Computed values

r2SCAN+rVV10 run on K2IrBr4Cl2 (space group C2/m) finished: distance between the nearest iridium and chlorine atoms = 2.32 Å, distance between the nearest iridium and bromine atoms = 2.47 Å, distance between the nearest potassium and chlorine atoms = 3.23 Å
r2SCAN run on Ba10 Cu5 O17 (space group No. 2) finished: G = 38.0 GPa, Young's modulus = 99.1 GPa, lateral contraction ratio ν = 0.31, density ρ = 6.24 g cm⁻³, inverse volume compressibility = 83.6 GPa, AU = 0.21
r2SCAN run on Cu8 La3 Zn1 (space group No. 156) finished: spectral width of the hyperbolic regime = 0.00 eV, mean imaginary part of the interband dielectric function from 800 to 2500 nm = 52
r2SCAN run on CaAu6Ga (space group P4/mmm) finished: volume-normalized absorption cross section of a small nanosphere in water (400–700 nm) = 25 μm²/μm³, volume-normalized absorption cross section of a small nanosphere in water (700–1350 nm) = 3.9 μm²/μm³
r2SCAN+rVV10 run on C14H15N3OS (space group P21) finished: average C Bader charge = 0.27 e, average H Bader charge = 0.07 e, average O Bader charge = -1.24 e, average N Bader charge = -1.28 e, average S Bader charge = 0.28 e
r2SCAN run on Mg1 O7 P2 Sn1 (space group No. 2) finished: electron occupation of the 2p subshell per oxygen atom = 5.1, centroid of the occupied O 2p PDOS (E_VBM = 0) = -4.51 eV
r2SCAN run on Ca1 Cu9 Sn4 (space group No. 140) finished: dNN(Cu–Cu) = 2.51 Å, distance between the nearest copper and tin atoms = 2.57 Å, distance between the nearest calcium and tin atoms = 3.48 Å
r2SCAN run on lithium aluminum nitride (space group No. 206) finished: bulk modulus = 112 GPa
r2SCAN run on Al3 Ge3 Mg1 (space group No. 148) finished: Fermi-level DOS projected onto Al 3p orbitals (per eV per Al atom) = 0.089, Fermi-level DOS projected onto Ge 4s orbitals (per eV per Ge atom) = 0.018, Fermi-level DOS projected onto Ge 4p orbitals (per eV per Ge atom) = 0.46
r2SCAN+rVV10 run on Cs8 S1 Sb2 (space group No. 71) finished: unsigned quadrupole coupling constant (QCC) of S = 5.42 MHz, highest S NQR frequency = 2.73 MHz
r2SCAN+rVV10 run on C₁₁H₁₈N₄S₃ (space group No. 4) finished: ΔHf = -0.1 eV/atom
r2SCAN run on Ca1 F6 Mg1 Na2 (space group No. 14) finished: average Bader volume per Na atom = 8.4 Å3, average Bader volume per Ca atom = 11.4 Å3, average Bader volume per Mg atom = 4.4 Å3, average Bader volume per F atom = 15.6 Å3